Calculated properties

According to LAK, Nb6MoPt (space group Pm-3) has an average DOS within approximately ±0.2 eV of the Fermi level of 0.920 states/eV per atom.